First-principles data

Na6S2Se (I4/mmm); PBEsol; lowest zone-center optical phonon frequency (negative if imaginary) 80.27 cm-1
Ag4TeS7 (P1), +1.2% isotropic strain within the (001) plane; PBEsol; lowest zone-center optical phonon frequency (negative if imaginary) 31.08 cm-1